At the DFT-PBEsol level, the Rh(311) surface (3.4 Å thick) shows an average nearest-neighbor distance of 2.545 angstrom, a separation of the film's two opposite outermost atomic planes of 2.070 angstrom and a smallest interatomic separation of 2.527 angstrom.
According to DFT-PBEsol, a slab model of the (110) surface of Al2CoMn (t ≈ 8 Å, outermost Al atoms replaced with Sn) has an average nearest-neighbor distance of 2.465 angstrom, a vertical distance between the top and bottom atoms of 6.828 angstrom and a nearest-neighbor distance between a substituted site and the rest of the film of 2.514 angstrom.
According to DFT-PBEsol, the (10-11) surface of Li2SnN2 (space group P-3m1) (5.0 Å film) has an average nearest-neighbor distance of 2.075 angstrom, a separation of the film's two opposite outermost atomic planes of 4.374 angstrom and a smallest interatomic separation of 1.960 angstrom.
At the r2SCAN+rVV10 level, a sheet of SnPtSe4 (space group P2/m) (1 layer) shows an average nearest-neighbor distance of 2.551 angstrom, a vertical distance between the top and bottom atoms of 3.010 angstrom, a unit-cell edge length a of 3.758 angstrom and a lattice parameter b of 6.494 angstrom.
At the DFT-PBEsol level, the (001) surface of rock-salt KCl (space group Fm-3m) (6.2 Å film) shows an average nearest-neighbor distance of 3.081 angstrom, a separation of the film's two opposite outermost atomic planes of 3.133 angstrom and a smallest interatomic separation of 3.081 angstrom.
According to DFT-PBEsol, a slab model of the (100) surface of Ni2Y2Ge (thickness t ≈ 8 Å (ordered-cell indices), Co substitution at the outermost Ni sites) has an average nearest-neighbor distance of 2.515 angstrom, a vertical distance between the top and bottom atoms of 6.239 angstrom and a nearest-neighbor distance between a substituted site and the rest of the film of 2.350 angstrom.
According to DFT-PBEsol, the (100) surface of Ga2AlP3 (space group I-4m2) (3.9 Å film) has an average nearest-neighbor distance of 2.285 angstrom, a separation of the film's two opposite outermost atomic planes of 3.410 angstrom and a smallest interatomic separation of 2.277 angstrom.
At the DFT-PBEsol level, a (001) film of VC (about 8 Å thick, with W for the outermost V) shows an average nearest-neighbor distance of 2.023 angstrom, a vertical distance between the top and bottom atoms of 6.795 angstrom and a nearest-neighbor distance between a substituted site and the rest of the film of 1.985 angstrom.
At the DFT-PBE level, the (110) surface of Co (space group Fm-3m) (5.0 Å film) shows an average nearest-neighbor distance of 2.402 angstrom, a separation of the film's two opposite outermost atomic planes of 3.469 angstrom and a smallest interatomic separation of 2.402 angstrom.
At the PBE+D3(BJ) level, a sheet of Hf2SSeTe2 (space group Cm) (1 layer) shows an average nearest-neighbor distance of 2.675 angstrom, a vertical distance between the top and bottom atoms of 3.783 angstrom, a unit-cell edge length a of 3.743 angstrom and a lattice parameter b of 6.565 angstrom.
According to DFT-PBE, the Fe3Si(111) surface (space group Pm-3m) (8.3 Å thick) has an average nearest-neighbor distance of 2.509 angstrom, a separation of the film's two opposite outermost atomic planes of 6.419 angstrom and a smallest interatomic separation of 2.504 angstrom.
At the DFT-PBEsol level, the InC(0001) surface (space group P63/mmc) (7.5 Å thick) shows an average nearest-neighbor distance of 2.213 angstrom, a separation of the film's two opposite outermost atomic planes of 4.971 angstrom and a smallest interatomic separation of 2.213 angstrom.